Cd1 Mg2 Mn1 Se1 Te3 (Pm, #6) by rSCAN (remark: not the ground state) -> hole effective mass m$_h$* harmonically averaged over directions 0.454 m_0, maximum spin magnetic moment on a single atom 4.418 μ_B
MgY2SiSe6 (R-3) by vdW-DF-cx -> hole effective mass m$_h$* harmonically averaged over directions 0.240 m_0
ε-indium sulfide, uniaxial strain ∥ [11$\bar{2}$0]: -1% by DFT-r2SCAN -> hole effective mass m$_h$* harmonically averaged over directions 0.703 m_0, energy relative to the unstrained structure 0.599 meV per atom, uniaxial stress (tension positive) -0.831 GPa
cadmium mercury zinc telluride CdHgZn$_6$Te$_8$ (Cm, #8) by DFT-PBEsol -> hole effective mass m$_h$* harmonically averaged over directions 0.191 m_0
LiCuAlGaSe4 (Aem2) by DFT-PBEsol (remark: doubtful) -> hole effective mass m$_h$* harmonically averaged over directions 0.607 m_0
rubidium potassium titanium chloride RbKTiCl$_6$ (I$\bar{4}$, #82) by LAK (remark: doubtful) -> hole effective mass m$_h$* harmonically averaged over directions 1.461 m_0
Al5 As4 In1 P2 (P3m1, #156), -1.5% isotropic strain within the (0001) plane by DFT-r2SCAN -> hole effective mass m$_h$* harmonically averaged over directions 0.310 m_0, median optical transition energy 4.923 eV, energy relative to the unstrained structure 5.680 meV per atom, mean biaxial stress (tension positive) -2.695 GPa
cadmium magnesium zinc sulfide Cd$_2$MgZn$_3$S$_6$ (Pm, #6) by DFT-PBEsol -> hole effective mass m$_h$* harmonically averaged over directions 0.457 m_0
strontium orthovanadate (Sr$_3$V$_2$O$_8$) (R$\bar{3}$m, #166), +1% isotropic strain within the (10$\bar{1}$0) plane by DFT-r2SCAN (remark: doubtful) -> hole effective mass m$_h$* harmonically averaged over directions 2.129 m_0
C$_{18}$H$_{10}$Cl$_2$O$_2$S$_2$ (P$\bar{1}$, #2), uniaxial [100] strain of -3.6%, laterally clamped by HISS (remark: doubtful) -> hole effective mass m$_h$* harmonically averaged over directions 6.476 m_0
Na2 Si1 Te4 Zn1 (I$\bar{4}$, #82) by optB88-vdW+U -> hole effective mass m$_h$* harmonically averaged over directions 0.411 m_0
pretulite (scandium phosphate), uniaxial [100] strain of +2.4%, laterally clamped by DFT-PBEsol -> hole effective mass m$_h$* harmonically averaged over directions 2.474 m_0, energy relative to the unstrained structure 4.423 meV per atom, uniaxial stress (tension positive) 5.941 GPa
hafnium zirconium palladium sulfide HfZrPdS$_6$ (P1, #1), ε$_{biax}$ = +2% in the (010) plane, all other strains zero by DFT-r2SCAN -> hole effective mass m$_h$* harmonically averaged over directions 0.875 m_0
2H-strontium nickelate by vdW-DF -> hole effective mass m$_h$* harmonically averaged over directions 3.649 m_0
WO3 (Pm-3m), at 10 GPa by DFT (LDA) (remark: doubtful) -> hole effective mass m$_h$* harmonically averaged over directions 1.627 m_0
C$_{10}$H$_8$N$_2$ (P2$_1$/c, #14) by r²SCAN+D3(BJ) (remark: doubtful) -> hole effective mass m$_h$* harmonically averaged over directions 3.989 m_0